{"formula": "SiO2", "sg": "Ibam, No. 72", "case": "Cd-for-Si substitution (Cd_Si) (site 2 of 2), dopant: Cd, 16.7%", "xc": "r²SCAN", "lattice parameter along the a axis [Å]": 4.957, "b lattice parameter [Å]": 10.88, "lattice constant c [Å]": 8.902, "average nearest-neighbor distance at the 4-coordinate dopant site [Å]": 2.158, "change in average atomic volume [%]": 2.838}
{"formula": "ordered HfS1.25Se0.5Te0.25", "sg": "Cm, No. 8", "case": "Br-for-S substitution (Br_S) (site 2 of 5), 1 out of 20", "xc": "r2SCAN+D3(BJ)", "lattice parameter along the a axis [Å]": 25.30, "b lattice parameter [Å]": 3.700, "lattice constant c [Å]": 6.401, "average nearest-neighbor distance at the 3-coordinate dopant site [Å]": 2.814, "change in average atomic volume [%]": 0.282}
{"formula": "SnAl4O7", "sg": "Pmn21, No. 31", "case": "Au-for-Sn substitution (Au_Sn), 1 out of 4", "xc": "HSE06", "lattice parameter along the a axis [Å]": 12.90, "b lattice parameter [Å]": 5.182, "lattice constant c [Å]": 5.028, "average nearest-neighbor distance at the 3-coordinate dopant site [Å]": 2.090, "change in average atomic volume [%]": 2.012}
{"formula": "Rb2NiSb2", "sg": "Cmcm, No. 63", "xc": "r²SCAN", "lattice parameter along the a axis [Å]": 7.476, "b lattice parameter [Å]": 14.37, "lattice constant c [Å]": 6.396, "density [g/cc]": 4.573, "average nearest-neighbor distance [Å]": 2.921, "shortest interatomic contact [Å]": 2.528}
{"formula": "AlB2-type MnB2", "sg": "P6/mmm, No. 191", "case": "Mg-for-Mn substitution (Mg_Mn), 1 out of 8", "xc": "r²SCAN", "lattice parameter along the a axis [Å]": 3.010, "lattice constant c [Å]": 3.082, "average nearest-neighbor distance at the 12-coordinate dopant site [Å]": 2.332, "change in average atomic volume [%]": 2.297}
{"formula": "Sn3PtS4Se4", "sg": "P1", "xc": "r2SCAN+D3(BJ)", "lattice parameter along the a axis [Å]": 3.713, "b lattice parameter [Å]": 6.416, "lattice constant c [Å]": 12.46}
{"formula": "Hf6NiSe2", "sg": "P-62m, No. 189", "xc": "r²SCAN", "lattice parameter along the a axis [Å]": 7.369, "lattice constant c [Å]": 3.574, "density [g/cc]": 12.72, "average nearest-neighbor distance [Å]": 2.711, "shortest interatomic contact [Å]": 2.540}
{"formula": "tetragonal SrHfO3", "sg": "I4/mcm, No. 140", "case": "Ti-for-Sr substitution (Ti_Sr), 1 out of 8", "xc": "r²SCAN", "lattice parameter along the a axis [Å]": 5.721, "lattice constant c [Å]": 8.177, "average nearest-neighbor distance at the 8-coordinate dopant site [Å]": 2.711, "change in average atomic volume [%]": -1.484}
{"formula": "CdSiP2", "sg": "I-42d", "case": "Ti substituting for Cd, 1 in 10", "xc": "HSE06", "lattice parameter along the a axis [Å]": 5.692, "lattice constant c [Å]": 10.46, "average nearest-neighbor distance at the 4-coordinate dopant site [Å]": 2.515, "change in average atomic volume [%]": -0.254}
{"formula": "La2Pd2SiAs", "sg": "P-6m2", "xc": "r²SCAN", "lattice parameter along the a axis [Å]": 4.325, "lattice constant c [Å]": 8.356, "density [g/cc]": 7.282, "average nearest-neighbor distance [Å]": 2.750, "shortest interatomic contact [Å]": 2.497}
{"formula": "YCu4Ga8", "sg": "C2/m, No. 12", "case": "Au-for-Cu substitution (Au_Cu), 1 out of 8", "xc": "r²SCAN", "lattice parameter along the a axis [Å]": 10.29, "b lattice parameter [Å]": 8.745, "lattice constant c [Å]": 5.275, "average nearest-neighbor distance at the 10-coordinate dopant site [Å]": 2.719, "change in average atomic volume [%]": 2.309}
{"formula": "KTiF2Cl2", "sg": "P4/mmm, No. 123", "xc": "r²SCAN", "lattice parameter along the a axis [Å]": 3.912, "lattice constant c [Å]": 8.257}
{"formula": "orthorhombic V2O5", "sg": "Pmmn, No. 59", "case": "Pb-for-vanadium substitution (Pb_V), 1 out of 8", "xc": "r²SCAN", "lattice parameter along the a axis [Å]": 3.571, "b lattice parameter [Å]": 12.14, "lattice constant c [Å]": 4.185, "average nearest-neighbor distance at the 5-coordinate dopant site [Å]": 2.122, "change in average atomic volume [%]": 1.736}
{"formula": "corundum-type Ti2O3", "sg": "R-3c", "case": "Cd substituting for Ti, 1 in 16", "xc": "r²SCAN", "lattice parameter along the a axis [Å]": 5.122, "lattice constant c [Å]": 13.82, "average nearest-neighbor distance at the 6-coordinate dopant site [Å]": 2.246, "change in average atomic volume [%]": 1.489}
{"formula": "Au5InGe", "sg": "P4/mmm, No. 123", "case": "Si-for-In substitution (Si_In), 1 out of 4", "xc": "r²SCAN", "lattice parameter along the a axis [Å]": 4.456, "lattice constant c [Å]": 6.615, "average nearest-neighbor distance at the 12-coordinate dopant site [Å]": 2.916, "change in average atomic volume [%]": -0.232}
{"formula": "Co3Cu2", "sg": "R-3m, No. 166", "xc": "r²SCAN", "lattice parameter along the a axis [Å]": 2.476, "lattice constant c [Å]": 31.27, "density [g/cc]": 9.118, "average nearest-neighbor distance [Å]": 2.454, "shortest interatomic contact [Å]": 2.421}